compound; space group; case; theory; average Al 2p3/2 screening shift [eV]
RuCu2AlSi; #129; element: Al; r2SCAN meta-GGA; 0.43
TmRh4Al; I4/mmm; element: Al; r2SCAN meta-GGA; 0.47